Computed values

bixbyite In2O3 (space group Ia-3), N on O's site next to Ti on In's site, charge +3, spin 1/2, on the In site with 6 O at a mean 2.19 Å, about C1 symmetry, nucleus: In with 5 O at 2.10 to 2.16 Å, 3.53 Å from the atom with the most spin by hybrid DFT (HSE06) => quadrupole coupling eQVzz/h of ¹¹⁵In 240 MHz, field-gradient asymmetry η 0.26, net spin on the atom (in its Voronoi cell) 0.004 electrons, net p spin on the atom (in its PAW sphere) 0.001 electrons, net d spin on the atom (in its PAW sphere) 0.001 electrons